DFT results

With DD-PBE0 on HSE06 geometries, we obtain for Ni incorporated on the La sublattice in A-type lanthana (0 charge state, S = 3/2, near-C3v symmetry) a total net spin on lanthanum atoms of 0.02 electrons, a total net spin on nickel atoms of 2.06 electrons and a total net spin on oxygen atoms of 0.92 electrons.